First-principles data

Ba3NF3 (space group P21/m), (010) surface, 6.0 Å film by PBEsol -> electron affinity 1.96 eV
SbAsTe3 (space group C2/m), sheet, 1 layer by HSE06+D3 -> electron affinity 4.19 eV